DFT results

| Compound | Symmetry | Theory | Computed smallest direct gap [eV] |
|---|---|---|---|
| CoBr2Cl2 | P-3m1 | HSE06 | 1.46 |